DFT results

formula	space group	method	mean atomic volume [Å³/atom]
Ca2Pd3	Immm	DFT-r2SCAN	20.9
Sc₅Ni₄Ge₆	Immm, #71	DFT-r2SCAN	16.1
CoNi₆Cu	R3̄m, #166	DFT-r2SCAN	10.7
Pb₁₁CuSn₄Te₁₆	P1, #1	HSEsol	32.5